Computed values

Formula & Space group & System & Theory & Remark & Result \\
\hline
organosilicate glass (SiCOH) with CH3/Si = 1 (Si$_{22}$C$_{22}$O$_{33}$H$_{66}$ model) & - & reaction Si-O + HBr → Si-Br + H-O of one molecule with one Si-O bond, for one representative 1.63 Å Si–O bond, attacked Si coordinated by 3 O and 1 C, leaving O by 2 Si, Si–O–Si angle 148° & PBE0-D3(BJ) on r²SCAN+rVV10 geometries & not checked against measurements; the glass is a bond-switching model & pre-reaction complex (PRC) formation energy from the free gas molecule and the empty glass host -0.25 eV \\
GaN (wurtzite), Yb content 4.17% of cation sites & - & unstressed, one Ga$_{46}$Yb$_{2}$N$_{48}$ SQS, +P to −P along the lowest unconstrained path located, 48 f.u. switched & PBEsol & not checked against measurements & polarization reversal barrier 107.1 meV per formula unit \\
reaction Ru(tmm)(CO)3(g) + 3 H2(g) → Ru(s) + C2H4(g) + 3 CO(g) + 2 CH4(g) & - & tmm: trimethylenemethane & CCSD(T) with measured sublimation enthalpies & - & ΔH(298 K) of reaction -0.42 eV \\
interstitial O at the Σ5 (310)[001] symmetric tilt grain boundary in fluorite CoSi2 & - & one solute atom per 0.89 nm² & RPBE & not checked against measurements; the host has moments that may be an artifact; the fracture surfaces are metastable & Rice-Wang ΔW$_{sep}$ per solute, no solute migration to a better surface site after cleavage (< 0 embrittling) -0.73 eV \\
polar orthorhombic (Pca21) Hf0.5Zr0.5O2 with La on 3.12% of the cation sites, Ga on 3.12% of the cation sites and compensating vacancies on 1.56% of the O sites & - & stress-free, one quasi-random Hf15Zr15LaGaO63 cell & HSE06 & not checked against measurements & cell length a 5.259 Å; unit-cell edge b 5.042 Å; cell parameter c 5.096 Å \\
Ir(acac)3 adsorbate on the (111) face of Ir bearing an adlayer of 23.6 boron atoms per square nanometer & - & 1.61 nm² cell, acac: acetylacetonate & RPBE//rev-vdW-DF2 & the same calculation in rev-vdW-DF2 missed its lab check on clean surfaces; the search may have missed a lower arrangement of the layer & adsorption energy E$_{ads}$ (negative = bound) 0.04 eV; adsorption energy penalty vs. the clean surface (positive = weaker binding) -1.49 eV \\
amorphous InZnO_x (In/Zn = 1/5) & - & O atom (bonded to 4 Zn; 3.73 Å from the defect) at interstitial H (charge -1; as a hydroxyl; nearest metals Zn at 2.3 Å, Zn at 2.4 Å, Zn at 2.4 Å, Zn at 2.5 Å and In at 2.8 Å) & r2SCAN & not checked against measurements; a learned potential made the glass; it may ionize in a larger cell; metals trap two of the electrons, and in HSE06 such forms are almost never as stable as charge +1; without the cell's charged background, about 0.2 eV higher per unit of positive charge; with the core hole its sign may differ & initial-state O 1s core-level binding energy shift relative to the O average in the defect-free film -0.20 eV; initial-state O 1s core-level binding energy shift relative to the same atom in the defect-free structure -0.04 eV \\
Mo adatom on Pt(100) & - & - & r²SCAN+rVV10 & - & closest Pt separation at the diffusion saddle point (lowest-barrier hop) 2.33 Å; adatom height at the transition state of the easiest hop, relative to the clean surface's outermost atom 1.72 Å; q$_{Bader}$ at the saddle point of the easiest hop 0.93 e; absolute value of the Hirshfeld-projected spin moment on the adatom, easiest-hop TS 2.27 μ_B \\
β-Si3N4(0001) with 6.0 NH2 and 6.0 NH per nm² & - & Br atom (bonded to Ti; accepting 2 H bonds from N; one of 4 alike) of intact adsorbed TiBr4, coverage 0.67 per nm² & HSE06 ΔSCF on r²SCAN+rVV10 geometries & its lab check passed, but had no case like this; less sure, as electrons probably drifted into a level that the hole pulls down & Br 3d5/2 XPS binding energy referred to the vacuum level of the surface before adsorption and calibrated to a single measured peak 72.96 eV \\
an adlayer of atomic P on Si-terminated hexagonal MoSi2(10-11) & - & 1.07 nm² cell & optB88-vdW//rev-vdW-DF2 & not checked against measurements; the surface itself rearranges & adlayer formation energy per adsorbate at 7.5/nm², with gaseous PH$_{3}$ and H$_{2}$ as reference states -0.77 eV; adlayer formation energy per adsorbate at 9.4/nm², with gaseous PH$_{3}$ and H$_{2}$ as reference states -0.65 eV; adlayer formation energy per adsorbate at 11.2/nm², with gaseous PH$_{3}$ and H$_{2}$ as reference states -0.56 eV; adlayer formation energy per adsorbate at 13.1/nm², with gaseous PH$_{3}$ and H$_{2}$ as reference states -0.47 eV; adlayer formation energy per adsorbate at 15.0/nm², with gaseous PH$_{3}$ and H$_{2}$ as reference states -0.35 eV \\
isolated system of one neutral manganese atom and one neutral platinum atom & - & lowest electronic state located, positive if the negative end points away from Pt & scalar-relativistic r²SCAN & - & net electric dipole at a pair distance of 0.3 Å -1.18 D; net electric dipole at a pair distance of 0.35 Å -0.32 D; net electric dipole at a pair distance of 0.4 Å 1.20 D; net electric dipole at a pair distance of 0.45 Å 1.91 D; net electric dipole at a pair distance of 0.5 Å 2.70 D; net electric dipole at a pair distance of 0.6 Å -0.55 D \\
low-density amorphous InGaZnO$_{4}$ (4.75 g/cm³) & - & O atom (bonded to 1 In, 1 Ga and 1 Zn at 1.83 to 2.12 Å), quenched structure 8, no defects & HSE06 on r²SCAN geometries & such values missed their lab check; a learned potential made the glass & C_Q (e²qQ/h) of ¹⁷O 5.36 MHz \\
heavily doped InP (F-43m) with 3.7% substitution of P by Se ([Se] = 7.3×10²⁰ cm⁻³) & - & periodic impurity array (q = 0), undoped r2SCAN+rVV10 latt. params., w/o SOC & r2SCAN & the same calculation in HSE06 missed its lab check & Burstein–Moss shift ΔE$_{BM}$ (undoped host, rigid bands, same electron concentration) 1.036 eV; m*$_{e}$,opt of the undoped host in the RBA at matched carrier density 0.276 mₑ; unscreened plasma frequency ħω_p (rigid-band model of the undoped host, same electron density) 1.90 eV \\
alpha-quartz SiO2 & P3221 & Al on Si's site, charge +1, spin 1, about C2 symmetry, nucleus: Si with 4 O at 1.59 to 1.69 Å, 1.69 Å from the atom with the most spin, mean of 2 alike & PBEsol on HSE06 geometries & HSE06, which gave the structure, may spread the hole too far; the isotropic part lacks core polarization & Fermi-contact hyperfine coupling a for silicon-29 10.4 MHz; A$_{dip}$(²⁹Si) (A∥ = A$_{iso}$ + 2A_dip) 0.13 MHz \\
half-Heusler MgNiSb & - & - & PBEsol + Boltzmann transport with electron-phonon scattering & the same calculation in r2SCAN missed its lab check on Hall coefficients for a constant mean free path & ordinary low-field Hall coefficient R$_{H}$ at 295 K (negative for electrons) 1.81 ×10⁻¹⁰ m³/C; phonon-limited μ$_{H}$(295 K) 23 cm²/(V s) \\
reaction Ti(Cp)* → Ti* + (Cp)* on Si-terminated C49-TiSi2(021) (axes a < c < b) & - & - & harmonic transition-state theory on r²SCAN+rVV10//rev-vdW-DF2 & the same calculation in rev-vdW-DF2 missed its lab check on barriers; no saddle, and the path may rise further & lg(k$_{fwd}$/s⁻¹) at 200 °C -13.1; lg(k$_{fwd}$/s⁻¹) at 300 °C -8.6; lg(k$_{fwd}$/s⁻¹) at 400 °C -5.4; log10 of the reverse rate coefficient in s⁻¹ per surface site at 300 °C, for unit coverages of the reacting species 9.2 \\